Simulation summary

clean NiSi(010) surface (indexed in Pnma with b as the shortest axis), C atom (bonded to H and C, and to Si of the surface; one of 2 alike) of intact adsorbed C2H2, coverage 0.89 per nm²
functional: r2SCAN on r2SCAN+rVV10 geometries
remark: the thin slab distorts; the surface is metastable, as it has a lower form
ground-state QTAIM charge of C: -0.71 e
atoms-in-molecules (AIM) charge on C with the core vacancy present and its charge counted: -1.49 e
core-hole-induced increase in the adsorbate's Bader electron count (overestimates CT): 0.73

the reaction AlHI* → AlH* + I* on Al/Ir-terminated IrAl(110)
functional: harmonic transition-state theory on optB88-vdW//rev-vdW-DF2
remark: the same calculation in rev-vdW-DF2 missed its lab check on barriers; a bond is so stretched that an adsorbate may be little more than its pieces; the barrier may be far too high, as the path may not begin at the reactant's lowest pose; DFT didn't follow the whole path; the saddle is mainly another motion than the bond's breaking
log10(k1/s⁻¹), forward step, T = 200 °C: 4.4
log10(k1/s⁻¹), forward step, T = 300 °C: 5.8
log10(k1/s⁻¹), forward step, T = 400 °C: 6.8

amorphous indium gallium zinc oxide with an atomic ratio of In:Ga:Zn = 4:1:1, H atom (of a hydroxyl; nearest O at 1.025 and 1.49 Å; its O has Zn at 1.99 Å (which has 5 O), Ga at 2.07 Å (5 O), In at 2.24 Å (6 O)) at interstitial H (charge +1; as a hydroxyl; nearest metals Zn at 2.3 Å, In at 2.6 Å, Ga at 2.7 Å, In at 2.7 Å and In at 2.9 Å)
functional: LAK on r2SCAN geometries
remark: such values missed their lab check, which had only other elements; a learned potential made the glass; includes a lasting rearrangement of the glass
²H quadrupole coupling constant C_Q: 0.133 MHz
quadrupolar asymmetry parameter ηQ: 0.07

aqueous SiH(GeH₃)(OH)-GeH₃ + OH⁻ reaction (Si–Ge cleavage, SiGe cluster model), 3 further explicit waters, etchant at 1 mol/L, associative path
functional: ωB97M-V/C-PCM//B3LYP-D4
remark: this method missed its lab check
ΔG(separated reactants → reactant complex) at 25 °C: -17.4 kJ mol⁻¹
G_rel of the Si–O bond-forming, H-transfer transition state TS1 (25 °C, zero at separated reactants): 31.9 kJ mol⁻¹
ΔG(INT1, adduct) at 25 °C relative to separated reactants: -9.9 kJ mol⁻¹
relative free energy of TS2 at 25 °C (Si-Ge cleavage, separated reactants taken as zero): -0.4 kJ mol⁻¹
ΔG(separated reactants → Int2) at 25 °C, with the bond cleaved and a new substituent on the central atom: -41.4 kJ mol⁻¹
Gibbs free energy of TS3 (H transfer) relative to the separated reactants at 25 °C: -23.6 kJ mol⁻¹

amorphous TiO₂ surface with an OH density of 4.1 nm⁻², reaction [C6H5N]H* + Ru(EtCp)2 → [C6H5N]Ru(EtCp)* + EtCpH (Ru(EtCp)2 = bis(ethylcyclopentadienyl)ruthenium) at a full inhibitor layer of aniline (bound by aniline + OH* → C6H6N* + H2O; 2.7 per nm²), 1.46 nm² cell
functional: r2SCAN+rVV10
remark: not checked against measurements; one patch of a glass that a learned potential made
ΔEr for forming the adsorbed products from the non-interacting reactants: 0.47 eV

gas-phase reaction MoO2Br2 + Si(OH)2(OSiH3)2 → MoO2(OSi(OH)(OSiH3)2)Br + HBr, second reactant: a molecular model of a geminal silanol; surface modeled: silica
functional: PBE0-D3(BJ)//ωB97X-D3(BJ)
remark: not checked against measurements
molar reaction enthalpy ΔrH at T = 298 K: 4.5 kJ mol⁻¹

w-Al₀.₈₃Sc₀.₁₇N:In with In at 16.7% of cation sites, stress-free, one quasi-random Al32Sc8In8N48 cell, single domain
functional: r2SCAN+rVV10
remark: this method missed its lab check
piezoelectric strain coefficient d33: 9.4 pm/V
piezoelectric strain coefficient d31: -3.9 pm/V
piezoelectric strain coefficient d15: -3.7 pm/V
d33,f of a substrate-clamped film along the c axis: 6.07 pm/V

a-Si₃N₄ surface bearing 4.3 NH₂ groups and 4.3 NH groups per nm², reaction N-H* + MoO2Cl2 → N-MoO2Cl* + HCl at a full inhibitor layer of CF3C2H4SH (bound by CF3C2H4SH + NH2* → C3H4SF3* + NH3; 3.4 per nm²), less one molecule per cell,, 1.16 nm² cell, gas at 10 Pa
functional: transition-state theory on HSE06-D3(BJ)//r2SCAN+rVV10
remark: not checked against measurements; a lower path may exist; its edge-sharing tetrahedra may be unusually reactive; one patch of a glass that a learned potential made; the reference layer relaxed to a lower form; the slab has a lower form; with estimated vibrations
log10 of the site-normalized net reaction rate in s⁻¹ at 250 °C, with competing channels neglected: -0.8
log10 of the site-normalized net reaction rate in s⁻¹ at 400 °C, with competing channels neglected: -0.8
log10 of the site-normalized net reaction rate in s⁻¹ at 550 °C, with competing channels neglected: -0.8

rhombohedral YOF, Zr_Y defect, in the growth that favours it most, with chemical potentials relative to the elements of -0.39 eV for Zr and -1.76 eV for Y
functional: r2SCAN with HSE06 band edges
remark: not checked against measurements
E_form at the VBM (q = +1): -4.14 eV
E_form at the VBM (q = 0): 1.38 eV
E_form at the VBM (q = -1): 7.29 eV
E_form at the VBM (q = -2): 13.60 eV
E_form at the VBM (q = -3): 20.05 eV
defect formation energy at mid-gap: -0.82 eV

a-HfO₂ on monolayer MoS₂, O vacancy (charge +2; 6.1 Å into the amorphous HfO2 from the interface; nearest its centre are O at 2.3 Å, O at 2.3 Å and O at 2.4 Å) in a stack
functional: PBEsol on HSE06+D3(BJ) geometries
remark: atoms' shifts narrowly missed their lab check; one small model of the interface; includes a wider rearrangement of the stack
defect-induced chemical shift of the oxygen 1s binding energy (initial state, one atom, higher-valued of 2 environments at 3.5 Å from the defect centre): 0.80 eV
mean defect-induced chemical shift of the oxygen 1s binding energy (initial state, 2 atoms at 3.6 Å from the defect centre): 0.35 eV
initial-state shift in the 4f binding energy of one hafnium atom caused by the defect centered 3.6 Å away: 0.07 eV
initial-state shift in the 1s binding energy of one oxygen atom caused by the defect centered 3.8 Å away: 0.17 eV

CO* dissociation to C* and O* on NbSi₂(101̄2) terminated by Si
functional: optB88-vdW//rev-vdW-DF2
remark: not checked against measurements; the surface itself rearranges
reaction energy with each species adsorbed separately: -1.15 eV

cubic BAs [F4̄3m, #216], Cr_B defect, neutral, 3 unpaired electrons, 1e20 defects/cm³
functional: r2SCAN + T-matrix and Boltzmann transport
remark: this method missed its lab check; leaves out scattering by the defect's spin or reorientation; rough, as an atom is too loosely held to be harmonic
phonon thermal conductivity at room temperature with mean free paths limited to 20 nm by boundary scattering: 16.2 W/(m·K)
phonon thermal conductivity at room temperature with mean free paths limited to 100 nm by boundary scattering: 36.0 W/(m·K)
phonon thermal conductivity at room temperature with mean free paths limited to 1000 nm by boundary scattering: 54.5 W/(m·K)

adsorbed Co(CO)₂(NO) on Co/Si-terminated CoSi(100)
functional: rev-vdW-DF2
remark: some starts fell apart, so it may be short-lived
d(Co–N) in the adsorbate: 1.86 Å
d(N–O) in the adsorbate: 1.19 Å

amorphous indium gallium zinc oxide with an atomic ratio of In:Ga:Zn = 2:3:1, In atom (neighbours O at 2.10, 2.11, 2.17, 2.18, 2.22 and 2.49 Å; nearest metal Ga at 2.99 Å), defect-free, quenched sample 1
functional: r²SCAN
remark: not checked against measurements; a learned potential made the glass
initial-state ΔBE(In 1s) vs. the In mean in the defect-free film: 0.16 eV

oxygen vacancy in amorphous indium–gallium–zinc oxide (In:Ga:Zn atomic ratio 3:1:1), 168-atom sample no. 4, Fermi level at the conduction band minimum, against ½O2
functional: DD-PBE0
remark: a learned potential made the glass; not checked against measurements
lowest defect formation energy over all sites, charge state +2: 2.50 eV
lowest defect formation energy over all sites, charge state 0: 2.41 eV

amorphous indium gallium zinc oxide with an atomic ratio of In:Ga:Zn = 1:2:1, Zn atom (neighbours O at 1.98, 1.99, 2.00, 2.23 and 2.34 Å; nearest metal Zn at 2.94 Å; 4.29 Å from the defect) at interstitial H (charge 0; as H on metal; nearest metals Zn at 1.7 Å, Ga at 2.3 Å, Ga at 2.6 Å, Ga at 2.9 Å and Ga at 3.0 Å)
functional: r²SCAN
remark: a learned potential made the glass; this form is never the stable one in HSE06
integrated s spin density within the atom's PAW sphere: 0.002 electrons
α minus β p-electron population in the atom's PAW sphere: 0.003 electrons
atomic d spin population ρd within the PAW radius: 0.004 electrons

a-GaZnO (Ga:Zn = 1:2), O atom (bonded to 1 Ga and 3 Zn; 2.72 Å from the defect) at an O vacancy (charge 0; the missing O was bonded to 1 Ga and 3 Zn; nearest metals Zn at 1.5 Å, Ga at 1.7 Å, Zn at 2.0 Å, Zn at 3.1 Å and Zn at 3.2 Å)
functional: r²SCAN
remark: such values missed their lab check; a learned potential made the glass
C_Q(¹⁷O): -1.56 MHz
quadrupolar asymmetry parameter ηQ: 0.44

Si3≡C• dangling bond near the SiO₂/4H-SiC(11̄00) interface, 0.2 Å into the 4H-SiC from interface 1, total charge 0, reaction: C• + H2 → C-H + H
functional: HISS
remark: one path at one site in one model; the same calculation in HSE06 missed its lab check
EIS − E(DB⁰) − E(H₂, gas): 0.02 eV
TS energy referenced to the separated reactants, neutral dangling bond and gas-phase H₂: 0.60 eV
ΔEFS vs. DB⁰ + H₂(g): 0.01 eV
energy of the separated products relative to the separated reactants: 0.00 eV

clean Si(001)-2x1, one Ge in the nearest non-bonded like site of the top layer, reaction GeH4(g) → GeH3* + H* (dissociative adsorption) at the two atoms of one dimer (bare Si and bare Si), 2.36 nm² cell
functional: RPBE//r2SCAN+rVV10
remark: not checked against measurements
E_ads before reaction (negative = bound): 0.07 eV
reaction energy from separated reactants to product: -1.77 eV

InGaZnO₄ with an amorphous structure, Ga atom (neighbours O at 1.79, 1.86 and 1.93 Å; H at 1.63 Å; nearest metal Ga at 3.28 Å; 1.63 Å from the defect) at an O vacancy holding one H (charge 0; as H on metal; the missing O was bonded to 2 Ga and 1 Zn; nearest metals Zn at 1.8 Å, Ga at 1.9 Å, Ga at 1.9 Å, Zn at 3.2 Å and In at 3.3 Å)
functional: LAK on r2SCAN geometries
remark: not checked against measurements; a learned potential made the glass; it may ionize in a larger cell; the isotropic part lacks core polarization; this form is never the stable one in HSE06
⁶⁹Ga isotropic hyperfine coupling constant: 75.0 MHz
principal value of A(⁶⁹Ga) with the smallest magnitude: 67.0 MHz
intermediate-magnitude principal value of the ⁶⁹Ga hyperfine tensor: 68.2 MHz
principal value of A(⁶⁹Ga) with the largest magnitude: 90.0 MHz

gas-phase oxidative addition Ru(C2H5)Cp(CO) + H2O → RuH(C2H5)Cp(OH)(CO)
functional: transition-state theory with Eckart tunneling on ωB97M-V//ωB97X-D3(BJ)
remark: this method missed its lab check on rates; may be far slower at low pressure
log10 k at 100 °C (high-pressure limit, k in cm³ molecule⁻¹ s⁻¹): -28.6
log10 k at 200 °C (high-pressure limit, k in cm³ molecule⁻¹ s⁻¹): -25.4
log10 k at 300 °C (high-pressure limit, k in cm³ molecule⁻¹ s⁻¹): -23.2
log10 k at 400 °C (high-pressure limit, k in cm³ molecule⁻¹ s⁻¹): -21.7

cubic Si [Fd3̄m, #227], hydrogen interstitial at the 30° Shockley partial, Burgers vector 1/6⟨112⟩, line along ⟨110⟩, glide plane (111), core structure: glide set, with its core atoms paired along the line, one defect per 15.4 Å of line
functional: dielectric-dependent r2SCAN hybrid on r2SCAN geometries
remark: the same calculation in r2SCAN missed its lab check
segregation energy to the dislocation for charge state +1, sign chosen so that positive means attraction: 0.63 eV

pre-reaction complex of the gas-phase reaction Al(CH₃)₃ + SiH(OSiH₃)₃ → AlH(CH₃)₂ + Si(CH₃)(OSiH₃)₃, singlet; second reactant: a molecular model of a hydride; surface modeled: silica
functional: PW6B95-D3(BJ)//ωB97X-D3(BJ)
remark: not checked against measurements
H − H(separated reactants) at 298 K: -60.8 kJ mol⁻¹

O_i defect in amorphous In-Ga oxide, cation ratio In:Ga = 1:2, mean over sites, Fermi level at the conduction band minimum, against ½O2
functional: HSE06
remark: a learned potential made the glass; not checked against measurements, and a related check on crystals missed
defect formation energy, q = 0: 1.04 eV
defect formation energy, q = -2: -1.38 eV